Simulation summary

r2SCAN ΔSCF gives a Ga atom (with a share of the trapped electrons; neighbours O at 1.84, 1.89 and 1.96 Å; nearest metal Zn at 2.52 Å; 1.59 Å from the defect) at an O vacancy holding one H (charge -1; as H on metal; the missing O was bonded to 1 Ga and 2 Zn; nearest metals Zn at 1.4 Å, Ga at 1.6 Å, Zn at 2.3 Å, Zn at 3.2 Å and Zn at 3.3 Å) in amorphous Ga-Zn oxide (Ga:Zn = 1:2) (remark: not checked against measurements; a learned potential made the glass; metals trap two of the electrons, and in HSE06 such forms are almost never as stable as charge +1; without the cell's charged background, about 0.2 eV higher per unit of positive charge) a gallium 2p core-level binding energy minus its mean value in the film without defects of -1.00 eV.
r2SCAN ΔSCF on HSE06 geometries predicts that a Ga atom (bonded to 3 N at 1.97 to 2.07 Å and 1 Ga at 2.65 Å; 1.9 Å from the defect's centre; 4.5 Å into the GaN from the interface) (the lower in binding energy of 2 such) at an N vacancy (charge -1; 3.4 Å into the GaN from the interface) in a stack of SiO2/GaN(1-100) interface (remark: atoms' shifts narrowly missed their lab check; one small model of the interface) has an E_B(Ga 2p, with defect) − E_B(Ga 2p, same atom without defect) of -0.95 eV.
HSE06 ΔSCF on r2SCAN geometries predicts that a Ga atom (with a share of the trapped electrons; neighbours O at 1.83, 1.84 and 1.92 Å; nearest metal In at 2.54 Å; 3.7 Å from the defect) at interstitial H (charge -1; as a hydroxyl; nearest metals Ga at 2.4 Å, Ga at 2.4 Å, Ga at 2.5 Å, In at 2.6 Å and Ga at 3.1 Å) in amorphous oxide of In and Ga in the atomic ratio 1:2 (remark: not checked against measurements; a learned potential made the glass; metals trap two of the electrons, and in HSE06 such forms are almost never as stable as charge +1; includes a lasting rearrangement of the glass; without the cell's charged background, about 0.2 eV higher per unit of positive charge) has a gallium 2p core-level binding energy minus its mean value in the film without defects of -0.65 eV.
LAK ΔSCF on r2SCAN geometries gives a Ga atom (with a share of the trapped electrons; neighbours O at 1.92, 1.95 and 2.04 Å; nearest metal In at 2.70 Å; 4.02 Å from the defect) at interstitial H (charge -1; as a hydroxyl; nearest metals Ga at 2.3 Å, In at 2.3 Å, In at 2.6 Å, In at 2.9 Å and Ga at 2.9 Å) in amorphous indium gallium zinc oxide with an atomic ratio of In:Ga:Zn = 3:2:1 (remark: not checked against measurements; a learned potential made the glass; it may ionize in a larger cell; metals trap two of the electrons, and in HSE06 such forms are almost never as stable as charge +1; without the cell's charged background, about 0.2 eV higher per unit of positive charge) a gallium 2p core-level binding energy minus its mean value in the film without defects of -0.80 eV.
LAK ΔSCF on r2SCAN geometries gives a Ga atom (with a share of the trapped electrons; neighbours O at 1.85, 1.95 and 1.95 Å; nearest metal Ga at 2.46 Å; 6.24 Å from the defect) at interstitial H (charge -1; as a hydroxyl; nearest metals In at 2.7 Å, In at 2.9 Å, Ga at 3.1 Å, Ga at 3.2 Å and In at 3.2 Å) in amorphous indium gallium zinc oxide with an atomic ratio of In:Ga:Zn = 1:2:1 (remark: not checked against measurements; a learned potential made the glass; metals trap two of the electrons, and in HSE06 such forms are almost never as stable as charge +1; includes a lasting rearrangement of the glass; without the cell's charged background, about 0.2 eV higher per unit of positive charge) a gallium 2p core-level binding energy minus its mean value in the film without defects of -0.53 eV.
r2SCAN ΔSCF predicts that a Ga atom (neighbours O at 1.81, 1.82 and 1.86 Å; H at 1.67 Å; nearest metal Zn at 2.85 Å; 1.67 Å from the defect) at an O vacancy holding one H (charge +1; as H on metal; the missing O was bonded to 2 Ga and 1 Zn; nearest metals Ga at 1.8 Å, Ga at 1.9 Å, Zn at 2.2 Å, Ga at 2.9 Å and Zn at 3.4 Å) in amorphous indium gallium zinc oxide with an atomic ratio of In:Ga:Zn = 1:3:2 (remark: not checked against measurements; a learned potential made the glass; without the cell's charged background, about 0.2 eV higher per unit of positive charge) has a gallium 2p core-level binding energy minus its mean value in the film without defects of 0.59 eV.
r2SCAN ΔSCF on HSE06 geometries gives a Ga atom (bonded to 4 N at 1.93 to 1.95 Å; 3.0 Å from the defect's centre; 3.3 Å into the Al0.25Ga0.75N from the interface at the metal face (0001) of Al0.25Ga0.75N) at interstitial H (charge +1; 1.4 Å into the Al0.25Ga0.75N from the interface at the metal face (0001) of Al0.25Ga0.75N) in a stack of Si3N4 on the polar faces of Al0.25Ga0.75N (remark: atoms' shifts narrowly missed their lab check; one small model of the interface) a shift in the gallium 2p core-electron binding energy from its mean inside the pristine Al0.25Ga0.75N of 0.24 eV.
r2SCAN ΔSCF predicts that a Ga atom (neighbours O at 1.86, 1.92, 1.94, 2.04, 2.10 and 2.21 Å; nearest metal Ga at 2.75 Å) in amorphous In-Ga oxide (In:Ga = 1:1) (defect-free, quenched sample 6) (remark: not checked against measurements; a learned potential made the glass) has a gallium 2p core-level binding energy minus its mean value in the film without defects of -0.26 eV.
LAK ΔSCF on r2SCAN geometries predicts that a Ga atom (with a share of the trapped electrons; neighbours O at 1.85, 1.98 and 1.98 Å; nearest metal Ga at 2.53 Å; 1.54 Å from the defect) at an O vacancy with one H 2.0 Å away (charge -1; as H on metal; the missing O was bonded to 3 Ga; the metals nearest to the vacant site are Ga at 1.2 Å, Ga at 1.5 Å, Ga at 2.9 Å, Ga at 3.3 Å and Ga at 3.5 Å) in amorphous oxide of Ga and Zn in the atomic ratio 5:1 (remark: not checked against measurements; a learned potential made the glass; metals trap two of the electrons; includes a lasting rearrangement of the glass; without the cell's charged background, about 0.2 eV higher per unit of positive charge) has a gallium 2p core-level binding energy minus its mean value in the film without defects of -0.29 eV.
PBEsol ΔSCF on r2SCAN geometries predicts that Ga on Hf's site next to Ga on Hf's site in HfZrO4 (Pc) (polar orthorhombic phase, Hf and Zr in alternate (001) planes, charge -2, atom: Ga with 6 O at 1.92 to 2.26 Å, part of the defect) (remark: such values missed their lab check, which had only other elements) has a Ga 2p XPS chemical shift vs. Ga on the Hf site (q = -1) of -0.39 eV.
HSE06 ΔSCF on r2SCAN geometries predicts that a Ga atom (neighbours O at 1.82, 1.82, 1.85 and 1.88 Å; nearest metal Zn at 2.95 Å; 2.29 Å from the defect) at interstitial H (charge +1; as a hydroxyl; nearest metals Ga at 2.3 Å, Ga at 2.5 Å, Ga at 2.5 Å, Ga at 2.9 Å and Zn at 3.0 Å) in amorphous indium gallium zinc oxide with an atomic ratio of In:Ga:Zn = 2:3:1 (remark: not checked against measurements; a learned potential made the glass; includes a lasting rearrangement of the glass; without the cell's charged background, about 0.2 eV higher per unit of positive charge) has a gallium 2p core-level binding energy minus its mean value in the film without defects of 0.56 eV.
HSE06 ΔSCF on r2SCAN geometries predicts that a Ga atom (with a share of the trapped electrons; neighbours O at 1.85, 1.88 and 1.90 Å; nearest metal In at 2.62 Å; 2.1 Å from the defect) at an O vacancy holding one H (charge -1; as H on metal; the missing O was bonded to 1 In and 2 Ga; nearest metals In at 1.5 Å, Ga at 2.1 Å, Ga at 2.1 Å, In at 3.2 Å and Ga at 3.4 Å) in amorphous In-Ga oxide (In:Ga = 2:1) (remark: not checked against measurements; a learned potential made the glass; the structure isn't a minimum in HSE06; it may ionize in a larger cell; metals trap two of the electrons, and in HSE06 such forms are almost never as stable as charge +1; without the cell's charged background, about 0.2 eV higher per unit of positive charge) has a gallium 2p core-level binding energy minus its mean value in the film without defects of -0.68 eV.
r2SCAN ΔSCF gives Ga on Al's site next to interstitial Cu in alpha-Al2O3 (R-3c) (charge +1, atom: Ga with 6 O at 1.87 to 2.12 Å, part of the defect) (remark: such values missed their lab check, which had only other elements) a Ga 2p XPS chemical shift vs. Ga on the Al site (q = 0) of 0.59 eV, a Ga 2p BE shift due to initial-state effects, relative to the Ga-on-Al defect at q = 0 of 0.63 eV and a final-state screening term in ΔE_B(Ga 2p) relative to Ga_Al(q = 0) of -0.04 eV.
PBEsol ΔSCF on HSE06 geometries predicts that a Ga atom (bonded to 3 O at 1.78 to 1.81 Å and 1 F at 1.90 Å; bonded to the added F; 0.9 Å into the amorphous In3GaZn2O8 from the interface) at an O vacancy with added F (charge +1; 1.2 Å into the amorphous In3GaZn2O8 from the interface) in a stack of amorphous Al2O3 on amorphous In3GaZn2O8 (remark: atoms' shifts narrowly missed their lab check; one small model of the interface) has a ΔBE(Ga 2p) vs. the interior mean of defect-free amorphous In3GaZn2O8 of 0.35 eV, a Ga 2p binding energy shift due to initial-state effects, relative to the line averaged over the interior of the amorphous In3GaZn2O8 before the defect is introduced of 0.06 eV and a final-state relaxation component of the gallium 2p photoemission shift from the average line inside the amorphous In3GaZn2O8 before the defect is introduced of 0.29 eV.
HSE06 ΔSCF on r2SCAN geometries predicts that a Ga atom (with a share of the trapped electrons; neighbours O at 1.88, 1.89 and 1.93 Å; nearest metal Ga at 2.45 Å; 5.11 Å from the defect) at interstitial H (charge -1; as a hydroxyl; nearest metals Ga at 2.3 Å, Ga at 2.5 Å, Ga at 2.7 Å, Ga at 2.8 Å and Ga at 3.0 Å) in amorphous Ga2O3 (remark: not checked against measurements; a learned potential made the glass; metals trap two of the electrons; includes a lasting rearrangement of the glass; without the cell's charged background, about 0.2 eV higher per unit of positive charge) has a gallium 2p core-level binding energy minus its mean value in the film without defects of -0.61 eV.
r2SCAN ΔSCF on HSE06 geometries predicts that a Ga atom (bonded to 4 O at 1.81 to 1.95 Å; 2.4 Å from the defect's centre; 4.0 Å into the β-Ga2O3 from the interface) at interstitial H (charge +1; 4.0 Å into the β-Ga2O3 from the interface) in a stack of non-crystalline Al2O3 on the (-201) plane of beta-phase Ga2O3 (remark: atoms' shifts narrowly missed their lab check; one small model of the interface; the glass has partly ordered) has a Ga 2p core-level shift (CLS) relative to the mean line inside the defect-free β-Ga2O3 of 0.67 eV.
LAK ΔSCF on r2SCAN geometries gives the nearest metal to an H on metal at an O vacancy holding one H (charge +1) in amorphous indium gallium zinc oxide with an atomic ratio of In:Ga:Zn = 5:1:3 (remark: not checked against measurements; a learned potential made the glass; without the cell's charged background, about 0.2 eV higher per unit of positive charge) a Ga 2p core-level shift (CLS) averaged over 5 Ga sites and referenced to the mean Ga binding energy in the defect-free film of 0.41 eV, a minimum Ga 2p core-level shift (CLS) across 5 Ga sites, referenced to the mean Ga binding energy in the defect-free film of 0.21 eV and a Ga 2p BE shift vs. the defect-free film's Ga mean (highest of 5 sites occupied by Ga) of 0.72 eV.
r2SCAN ΔSCF gives Ga on Si's site next to a vacancy of C in 4H-SiC (P63mc) (4H polytype, charge +1, on the C site with 4 Si at 1.89 Å and the Si site with 4 C at 1.89 to 1.90 Å, atom: Ga with 3 C at 1.97 Å, part of the defect) (remark: such values missed their lab check, which had only other elements) a Ga 2p XPS chemical shift vs. Ga on the Si site (q = -1) of 1.39 eV, a Ga 2p BE shift due to initial-state effects, relative to the Ga-on-Si defect at q = -1 of 1.52 eV and a final-state screening term in ΔE_B(Ga 2p) relative to Ga_Si(q = -1) of -0.13 eV.
HSE06 ΔSCF gives a Ga atom (bonded to 4 N at 1.93 to 1.99 Å; 3.4 Å from the defect's centre; 4.2 Å into the GaN from the interface at the N face (000-1) of GaN) at interstitial H (charge +1; 5.4 Å into the GaN from the interface at the N face (000-1) of GaN) in a stack of Al2SiO5/GaN(0001) interface (remark: atoms' shifts narrowly missed their lab check; one small model of the interface) an E_B(Ga 2p, with defect) − E_B(Ga 2p, same atom without defect) of 0.40 eV.
PBEsol ΔSCF on r2SCAN geometries gives a vacancy–Sc defect pair (Vac_{Ga}–Sc_{Ga}) in GaN (charge -3, atom: Ga with 4 N at 1.84 to 2.00 Å, 3.1 Å from the defect) (remark: such values missed their lab check, which had only other elements) a Ga 2p core-level shift relative to the perfect crystal of -1.35 eV.
LAK ΔSCF on r2SCAN geometries gives a Ga atom (with a share of the trapped electrons; neighbours O at 1.88, 2.01, 2.02 and 2.04 Å; nearest metal Ga at 2.64 Å; 1.94 Å from the defect) at an O vacancy with one H 2.1 Å away (charge -1; as H on metal; the missing O was bonded to 2 Ga and 1 Zn; the metals nearest to the vacant site are Ga at 1.6 Å, Zn at 1.9 Å, Ga at 1.9 Å, Ga at 2.7 Å and Zn at 3.4 Å) in amorphous indium gallium zinc oxide with an atomic ratio of In:Ga:Zn = 2:1:1 (remark: not checked against measurements; a learned potential made the glass; it may ionize in a larger cell; metals trap two of the electrons, and in HSE06 such forms are almost never as stable as charge +1; without the cell's charged background, about 0.2 eV higher per unit of positive charge) a gallium 2p core-level binding energy minus its mean value in the film without defects of -0.26 eV.
HSE06 ΔSCF on r2SCAN geometries predicts that a Ga atom (neighbours O at 1.80, 1.87 and 1.94 Å; H at 1.61 Å; nearest metal Ga at 3.19 Å; 1.61 Å from the defect) at an O vacancy holding two H (charge +2; as one H on metal and a hydroxyl; the missing O was bonded to 2 Ga and 1 Zn; nearest metals Ga at 1.8 Å, Zn at 2.2 Å, Ga at 2.9 Å, Zn at 3.1 Å and Ga at 3.2 Å) in amorphous oxide of Ga and Zn in the atomic ratio 1:1 (remark: not checked against measurements; a learned potential made the glass; without the cell's charged background, about 0.2 eV higher per unit of positive charge) has a gallium 2p core-level binding energy minus its mean value in the film without defects of 0.51 eV.
LAK ΔSCF on r2SCAN geometries predicts that a Ga atom (with a share of the trapped electrons; neighbours O at 1.88, 1.90 and 1.94 Å; nearest metal Zn at 2.53 Å; 1.61 Å from the defect) at an O vacancy (charge 0; the missing O was bonded to 1 Ga and 3 Zn; nearest metals Ga at 1.6 Å, Zn at 1.6 Å, Zn at 2.1 Å, Zn at 2.4 Å and Ga at 3.4 Å) in amorphous In-Ga-Zn oxide (In:Ga:Zn = 1:3:6) (remark: not checked against measurements; a learned potential made the glass) has a gallium 2p core-level binding energy minus its mean value in the film without defects of -0.59 eV.
r2SCAN ΔSCF gives a Ga atom (neighbours O at 1.83, 1.88 and 1.90 Å; H at 1.56 Å; nearest metal Ga at 3.00 Å; 1.56 Å from the defect) at interstitial H (charge -1; as H on metal; nearest metals Ga at 1.6 Å, Ga at 2.7 Å, Zn at 3.0 Å, Zn at 3.0 Å and Ga at 3.1 Å) in amorphous Ga-Zn oxide (Ga:Zn = 2:1) (remark: not checked against measurements; a learned potential made the glass; usually not the lowest form at this charge; without the cell's charged background, about 0.2 eV higher per unit of positive charge) a gallium 2p core-level binding energy minus its mean value in the film without defects of -0.47 eV.